Simulation summary

With DFT (LDA), we obtain for CaRe2O8 [P-3m1, No. 164] (remark: doubtful: it relaxed to a cell whose proportions differ from the given one's by over 8%) a calculated energy band gap of 3.7 eV.